{"compound": "vacuum-separated Hf0.5Zr0.5O2 (110) slab containing 8 cation planes and constructed from the non-centrosymmetric orthorhombic structure (space group Pca2_1)", "system": "polar axis along c, alternating Hf and Zr planes, 4 H2O adsorbed per 37 Å² surface cell on each side", "method": "one-shot HSE06 on r2SCAN+rVV10 orbitals and geometries", "remark": "not checked against measurements", "excess energy over the bulk monoclinic (P21/c) polymorph and free H2O molecules at 0 K [meV per cation]": -75.5, "E_rel of the parent crystal (reference: bulk monoclinic P21/c) [meV per cation]": 66.7}
{"compound": "nonpolar o-phase (Pbcn) HfO2 (001) film with 6 layers of metal ions and vacuum on both sides", "system": "planes indexed using lattice constants 4.9, 5.7, 5.2 Å, after adsorption of 2 H2O on each face of the 28 Å² cell", "method": "r2SCAN on r2SCAN+rVV10 geometries", "remark": "not checked against measurements", "excess energy over the bulk monoclinic (P21/c) polymorph and free H2O molecules at 0 K [meV per cation]": 20.6, "E_rel of the parent crystal (reference: bulk monoclinic P21/c) [meV per cation]": 92.7}
{"compound": "vacuum-separated ZrO2 (110) slab containing 8 cation planes and constructed from the non-centrosymmetric orthorhombic structure (space group Pca2_1)", "system": "bulk P along [001], H2O surface density of 3 per 37 Å² on each of the two faces", "method": "r2SCAN on r2SCAN+rVV10 geometries", "remark": "not checked against measurements", "excess energy over the bulk monoclinic (P21/c) polymorph and free H2O molecules at 0 K [meV per cation]": -56.3, "E_rel of the parent crystal (reference: bulk monoclinic P21/c) [meV per cation]": 50.0}